compound	system	method	remark	log10 of the net turnover frequency in s⁻¹ at 150 °C, neglecting competing reactions	log10 of the net turnover frequency in s⁻¹ at 250 °C, neglecting competing reactions	log10 of the net turnover frequency in s⁻¹ at 350 °C, neglecting competing reactions
amorphous HfO2 surface bearing 6.7 OH groups per nm²	reaction O-H* + Ru(EtCp)2 → O-Ru(EtCp)* + EtCpH (Ru(EtCp)2 = bis(ethylcyclopentadienyl)ruthenium) at a full inhibitor layer of (dimethylamino)trimethylsilane (bound by SiMe3(NMe2) + H* → SiC3H9* + C2H7N; 2.5 per nm²), 1.19 nm² cell, gas at 10 Pa	transition-state theory on rev-vdW-DF2//r2SCAN+rVV10	not checked against measurements; an unconfirmed saddle; one patch of a glass that a learned potential made; with estimated vibrations	-31.5	-25.8	-22.0